## ordered Ta₀.₅Nb₀.₅C in P4/mmm
revTPSS results
average volume per atom: 11 Å³/atom

## ordered In₀.₅Al₀.₅Sb in Pmn2₁
PET-OMAD-S+D3(BJ) (machine-learned potential) results
average volume per atom: 31 Å³/atom